DFT results

* KV$_{3}$O$_{7}$ [No. 59]: r2SCAN+U volume per atom 14.6 Å³ per atom
* LaNdTe$_{3}$ [No. 62]: r2SCAN+rVV10 shear modulus 26 GPa, Young's modulus of elasticity 68 GPa